First-principles data

Task: estimate the hybrid DFT (HSE06) result for Cd_Al in hexagonal GaAl2C (P63/mmc) (substitution level 1/36).
Answer: substitution energy E_sub 2.65 eV

Task: estimate the vdW-DF2 result for Cl substituting for O (6-fold site) in La2CuO4 (Cmce) (1 in 16) (remark: doubtful: it includes the strain energy of another functional's geometry).
Answer: substitution energy E_sub 2.35 eV

Q: What does hybrid DFT (HSE06) give for Cd substituting for As in NbAs (I41md) (1 in 18) (remark: doubtful: it includes the strain energy of another functional's geometry)?
A: The substitution energy E_sub is 4.32 eV.

Q: What does DFT (r2SCAN) give for Ag substituting for Pt (next to 3 Ca, 3 In, 1 La and 4 Pt) in CaLaPt4In2 (P-6m2) (1 in 16) (remark: doubtful)?
A: The substitution energy E_sub is 1.00 eV.